Formula  System  Functional  Remark  Isotropic hyperfine constant a(²⁹Si) [MHz]  ²⁹Si anisotropic hyperfine parameter b (with A∥ = a + 2b) [MHz]
4H-SiC  P substitutional on C next to a Mg substitutional on Si, 4H polytype, charge +1, spin 1, on the quasi-cubic site of C and the quasi-cubic site of Si, about Cs symmetry, nucleus: Si with 4 C at 1.86 to 1.92 Å, 1.89 Å from the atom with the most spin, mean of 2 alike  r2SCAN on HSE06 geometries  the isotropic part lacks core polarization  12.1  -0.82